orthorhombic LuAcO$_3$ (Pnma); r²SCAN; formation energy per atom: -3.77 eV/atom
hexagonal CaAgBi (P6$_3$mc); r2SCAN+rVV10; formation energy per atom: -0.65 eV/atom
hexagonal Y$_2$CSe (P6$_3$/mmc); r2SCAN+rVV10; formation energy per atom: -1.42 eV/atom
rhombohedral Zr$_{12}$Nb$_4$C$_{16}$N (R3m), no spin; r²SCAN; formation energy per atom: -0.76 eV/atom
parkerite-type Rh$_3$Bi$_2$S$_2$; r²SCAN; formation energy per atom: -0.42 eV/atom
orthorhombic CdInBr$_3$ (Pnma); r2SCAN+rVV10; formation energy per atom: -0.93 eV/atom
trigonal GeAs$_4$Te$_7$ (P$\bar{3}$m1); vdW-DF3-opt2; formation energy per atom: -0.02 eV/atom
cubic NaAgTe (F$\bar{4}$3m), no spin; r2SCAN+rVV10; formation energy per atom: -0.58 eV/atom
monoclinic Y$_2$GaSi (P2$_1$/m); r²SCAN; formation energy per atom: -0.86 eV/atom
orthorhombic LaSbS$_3$ (Pna2$_1$); r²SCAN; formation energy per atom: -1.38 eV/atom
orthorhombic Mn$_5$FeCo$_6$ (Cmmm); r²SCAN; formation energy per atom: -0.14 eV/atom
hexagonal Sr$_3$Co(CN)$_3$ (P6$_3$/m); r2SCAN+rVV10; formation energy per atom: -0.76 eV/atom